{"formula": "chalcopyrite CuAlSe2", "xc": "SCAN", "reciprocal of the direction-averaged inverse hole effective mass [m_e]": 0.471}